Calculated properties

Within MS-B86bl, RhGe2 (I4/mcm) is found to have a ΔH_f of -0.39 eV atom⁻¹.
Hf2PbSiO8 (Cmm2) was studied in r2SCAN, where its cell volume per atom equals 11.6 Å3/atom.